Within SevenNet-l3i5 (machine-learned potential), monoclinic Nb₃Ni₅Sb₅ (C2) is found to have a bulk modulus K of 105 GPa. Within PBE0, a neutral Sr vacancy in tetragonal BaSr₂Ti₃O₉ (P4/mmm) (cell size N_atoms = 30) (remark: doubtful: a hybrid seldom loses a moment, so this one has probably kept a false state from its start) is found to have a calculated width of the largest electronic gap close to E_F of 2.527 eV, a calculated electronic gap between occupied and empty levels of 0.000 eV, a net spin magnetization integrated over the cell of 0.000 μB and a maximum local spin moment of 0.087 μB. A Te-for-Cl substitution (site 1 of 3) in orthorhombic CsAlCl₄ (Pnma) (1 out of 32) was studied in PBEsol, where its net spin magnetization integrated over the cell equals 1 μB and its maximum local spin moment equals 0.425 μB. Within PBEsol, Zn substituting for Au in LaAuO (P4/nmm) (1 in 16) is found to have a calculated electronic gap between occupied and empty levels of 0.000 eV. The (101) facet of tetragonal Rb₂TeCl₂Br₄ (I4/m) (12.2 Å thick film) was studied in r²SCAN+D4 (remark: doubtful: the cells may differ in a second way, such as a distortion that only some of them made, so their differences needn't come from the stated change), where its specific surface energy equals 0.1 J/m^2. V substituting for Ge in GeS2 (I-42d) (1 in 16) was studied in LDA, where its net spin magnetization integrated over the cell equals 1 μB and its maximum local spin moment equals 0.849 μB. Within r²SCAN+rVV10, a Zn-for-In substitution in trigonal InAl₅P₃Sb₃ (P3m1) (1 out of 4) is found to have a ΔE_sub of -0.5 eV. The (100) facet of tetragonal RbClF (I4/mmm) (7.9 Å thick film) was studied in rSCAN (remark: doubtful: it includes the strain energy of another functional's geometry), where its specific surface energy equals 0.3 J/m^2.